Calculated properties

Within GGA-PBE, InGaAsSb in P3m1 is found to have a density of states within about 0.2 eV of the Fermi level of 0.111 states/eV per atom.
Within rSCAN, a sheet of Al3In2GaTe3Se3 (remark: doubtful) is found to have an ionization energy of 5.75 eV.
Fluorine replacing nitrogen (FN) (next to 3 Nb and 3 Ta) in TaNb2N3 in P2_1/m (16.7% F) was studied in PW91, where its density of states within about 0.4 eV of the Fermi level equals 0.429 states/eV per atom.
A (100)-oriented surface of KAuS in Cmcm (9.4 Å film) was studied in PET-OMAD-S (machine-learned potential), where its surface energy equals 0.18 J/m2.
A (11-20)-oriented surface of CaZn2Sb2 in P-3m1 (8.8 Å film) was studied in GGA-PBEsol, where its surface energy equals 0.54 J/m2.
Within PET-MAD-S 1.6 (machine-learned potential), PtPdAuIn in Pmm2 is found to have a volume of 16.9 Å³/atom.
A (110)-oriented surface of AuAlGa in F-43m (8.5 Å film) was studied in PET-MAD-S 1.6 (machine-learned potential), where its surface energy equals 1.09 J/m2.
A (0001)-oriented surface of hcp Lu (13.4 Å film) was studied in r2SCAN+D3(BJ), where its work function equals 3.50 eV. As measured, Lu (hcp, P63/mmc) has a work function of 3.3 eV.
Within LDA, a sheet of SnSiS2Te2 in Pm (2 layers) is found to have a cleavage energy of 0.22 J/m2.
Within GGA-PBEsol, gallium replacing silicon (GaSi) in low cristobalite (SiO2) (1 in 8) (remark: doubtful: it includes the strain energy of another functional's geometry) is found to have a substitution energy of 5.46 eV.
Titanium replacing scandium (TiSc) in Sc2AlN3 in Immm (1 in 10) was studied in GGA-PBE, where its lattice constant a equals 3.068 Å, its lattice constant b equals 4.438 Å, its lattice constant c equals 9.198 Å, its mean distance from the doped site to its 6 nearest neighbours equals 2.146 Å and its change in volume per atom equals -1.575 %.
Within PBE+D3(BJ), a neutral copper interstitial (Cu_i) in WMoS4 in P-6m2 (under +3% of biaxial strain in the (0001) plane, 24-atom cell, from the pure elements) is found to have a formation energy of 1.39 eV.